DFT results

crystal; space group; system; functional; result
GaCrP; P-62m; +0.8% uniaxial deformation along [1-100]; DFT (PBEsol); magnetic moment per atom 0.13 μB/atom
Pb2Si2CGe3; Pm; -; r2SCAN meta-GGA; formation energy per atom 0.40 eV per atom
V3Mn2Ga6; Pmmn; -; DFT (PBE); magnetic moment per atom 0.32 μB/atom
LaTiSc2O6; R32; -; DFT (PBEsol); "N(E) within ~0.2 eV of E_F 0.443 states/eV per atom; near-E_F spin polarization 100 %; maximum site-projected spin moment 0.846 μB"